## hexagonal OSc₃ (#193), neutral interstitial C atom (Cᵢ), 24-atom cell, Sc-rich
DFT (PBEsol) results
energy of formation: -1.35 eV